Simulation summary

crystal; case; theory; remark; E_onset(with defect) − E_onset(without defect) for the same atom's O K-edge absorption [eV]; E_centroid(with defect) − E_centroid(without defect) for the same atom's O K-edge absorption [eV]
InGaZnO₄ with an amorphous structure; "O atom (neighbours Ga at 1.89 Å (which has 4 O), Ga at 1.91 Å (4 O), Zn at 2.08 Å (4 O), Zn at 2.14 Å (4 O); 2.8 Å from the defect) at an O vacancy (charge 0; the missing O was bonded to 2 Ga and 1 Zn; nearest metals Ga at 1.3 Å, Zn at 1.9 Å, Ga at 2.5 Å, Ga at 3.1 Å and Zn at 3.4 Å)"; r²SCAN with half a core hole; "such values missed their lab check; a learned potential made the glass"; 0.00; -0.21